- θ-TaN, -3% biaxial strain in the (0001) plane: PBEsol ε<sub>⊥</sub> (normal to the (0001) plane) 1.236 %
- Zr10Al3Sb3 (P-62m), +2.4% biaxial strain in the (0001) plane: PBE ε<sub>⊥</sub> (normal to the (0001) plane) -1.039 %